Simulation summary

Q: What does HSE06 give for intermetallic Ti4TaAl5(110) (space group P4/mmm, No. 123) (t_film = 7.9 Å) (remark: doubtful: it includes the strain energy of another functional's geometry)?
A: The surface energy γ is 1.93 J m-2.

Task: estimate the PET-OMat-S (machine-learned potential) result for intermetallic MgY2Sc(110) (space group P4mm, No. 99) (t_film = 9.9 Å).
Answer: surface energy γ 0.85 J m-2

Task: estimate the rMS-RPBEl result for a (001) slab of copper(II) tantalate (CuTa2O6) (space group P-1, No. 2) (t_film = 5.9 Å) (remark: not the ground state; doubtful: it includes the strain energy of another functional's geometry).
Answer: surface energy γ 0.87 J m-2

Q: What does r2SCAN give for the (110) surface of TiFeIrGa (space group F-43m) (10.5 Å film) (remark: doubtful)?
A: The surface energy γ is 2.16 J m-2.

Task: estimate the LDA result for L12 Ni3In(311) (t_film = 6.7 Å) (remark: doubtful: it includes the strain energy of another functional's geometry).
Answer: surface energy γ 2.27 J m-2

Q: What does HSE06 give for ordered In0.2Ga0.8As(010) (space group Cm, No. 8) (t_film = 6.1 Å)?
A: The surface energy γ is 0.66 J m-2.

Task: estimate the HISS result for intermetallic MnCoPt2Ni2(001) (space group P2/m, No. 10) (t_film = 6.3 Å) (remark: doubtful: it includes the strain energy of another functional's geometry).
Answer: surface energy γ 1.38 J m-2

Q: What does vdW-DF3-opt2 give for intermetallic Ir2Rh(101) (space group I4/mmm, No. 139) (t_film = 10.5 Å) (remark: doubtful: it includes the strain energy of another functional's geometry)?
A: The surface energy γ is 3.03 J m-2.

Q: What does r2SCAN+rVV10 give for a (10-10) slab of scandium silver telluride (Sc6AgTe2) (space group P-62m, No. 189) (t_film = 20.2 Å)?
A: The surface energy γ is 1.14 J m-2.

Task: estimate the PBEsol result for intermetallic ZrAuGa(110) (space group F-43m, No. 216) (t_film = 13.2 Å).
Answer: surface energy γ 1.93 J m-2

Task: estimate the AM05 result for intermetallic Cu3Zn(111) (space group Pm-3m, No. 221) (t_film = 8.4 Å) (remark: doubtful: it includes the strain energy of another functional's geometry).
Answer: surface energy γ 1.82 J m-2

Task: estimate the LDA result for intermetallic SrScIn(100) (space group P4/nmm, No. 129) (t_film = 7.4 Å) (remark: doubtful: it includes the strain energy of another functional's geometry).
Answer: surface energy γ 1.05 J m-2